formula & system & functional & remark & nuclear quadrupole coupling constant C_Q of ¹⁷O [MHz] \\
\hline
InGaZnO$_{4}$ (amorphous, low density, 5.24 g/cm³) & O atom (bonded to 2 In and 1 Ga; 2.86 Å from the defect) at interstitial H (charge -1; as H on metal; nearest metals Ga at 1.6 Å, In at 2.0 Å, Ga at 2.9 Å, Ga at 3.1 Å and Ga at 3.1 Å) & HSE06 on r²SCAN geometries & such values missed their lab check; a learned potential made the glass; usually not the lowest form at this charge & 4.57 \\